Compound, Space group, Case, Functional, Remark, Ionisation energy [eV], expt.
BaGeAs8O12F6, P2/m, (001) surface, DFT (r2SCAN), -, 6.0, -
Li3AuZnGaAs3, C222_1, (011) face, DFT (r2SCAN), -, 4.0, -
Ba2SrO3, Immm, (103) face, DFT (r2SCAN), -, 3.2, -
Cs2AlTe2I, I-4m2, (112) face, DFT (r2SCAN), -, 4.5, -
In2Ga2AsP3, C2, (101) face, DFT (r2SCAN), -, 5.4, -
Zn4In2As3I5, Pmm2, (010) face, r2SCAN+rVV10, -, 5.5, -
BeAlSiO3N, P2_1/m, (001) face, DFT (r2SCAN), -, 6.6, -
AgIn3Sb2Te2, P-4m2, (001) face, DFT (r2SCAN), -, 5.4, -
InAl4As5, P2_1, (102) face, r2SCAN+rVV10, -, 5.5, -
Ti3SnO8, C2/m, (20-1) surface, DFT (r2SCAN), -, 8.6, -
CaZrN2, R-3m, (10-14) face, DFT (r2SCAN), -, 3.4, -
(NO)(PF6), P21, (001) surface, r2SCAN+rVV10, -, 9.8, -
Cs4SnO4, P-42_1c, (110) face, DFT (r2SCAN), -, 3.0, -
CuAgP4, P-1, (100) face, DFT (r2SCAN), -, 4.1, -
SiO2, Pm, (010) face, DFT (r2SCAN), -, 7.1, SiO2 (amorphous): ionisation energy 9.4 eV
Be2GeSiN4, Pmn2_1, (010) face, DFT (r2SCAN), -, 6.5, -
Ca3WO6, R-3, (21-34) surface, r2SCAN+U, -, 4.4, -
AgC2N3, P2_1/m, (10-1) face, r2SCAN+rVV10, -, 6.3, -
KNa2Pb3Mg3In3Se12, I222, (010) face, DFT (r2SCAN), -, 6.2, -
Ag3Cu8AuO6, C2/m, (20-3) face, r2SCAN+U, -, 5.6, -
LaGa(BO3)2, R-3, (10-14) face, DFT (r2SCAN), -, 6.5, -
Ba2AgP, Fm-3m, (321) face, r2SCAN+rVV10, -, 2.7, -
MoTe3O9, P31c, (10-10) face, r2SCAN+rVV10, -, 6.7, -
Cs2Te2S, Pnma, (201) face, DFT (r2SCAN), -, 4.0, -
ZnGaO(BO3), Pnma, (210) surface, DFT (r2SCAN), -, 6.5, -
Lu2Si2O7, P2_1/c, (010) face, DFT (r2SCAN), -, 7.0, -
AuScO2, R-3m, (01-12) face, DFT (r2SCAN), -, 5.1, -
CdZn2As2, P42/nmc, (101) surface, r2SCAN+rVV10, -, 4.7, -
monoclinic Dy2O3, C2/m, (20-1) face, DFT (r2SCAN), 4f levels left out, 6.5, -
NaIn5Te8, I-4m2, (100) surface, r2SCAN+rVV10, -, 4.4, -
RhSnSbO6, Cmmm, (100) face, DFT (r2SCAN), -, 6.3, -
Pt2InSbSe2, P21, (001) surface, DFT (r2SCAN), -, 5.4, -